- substitutionally Ga-doped Zn<sub>2</sub>SnO<sub>4</sub> (P<sub>4122</sub>) (12.5% of Zn sites, 3.1×10²¹ cm⁻³), neutral impurity under periodic boundary conditions, site surrounded by 6 O, site-symmetry group 2, cell held at the undoped r2SCAN lattice, without spin-orbit coupling: LAK on r2SCAN geometries (remark: not checked against measurements; another form is close in energy, and other methods may prefer it) number of free electrons per dopant 1
- InGaZnO<sub>4</sub> (space group R3m) with 6.25% W substitution on the Zn sublattice (7.7×10²⁰ cm⁻³), Ga and Zn separated into different layers, periodic neutral dopants, undoped r2SCAN lattice parameters, site sym. 3m, w/o SOC: DFT (r2SCAN) (remark: not checked against measurements; one dopant per cell can't show mixed charge states) number of free electrons per dopant 2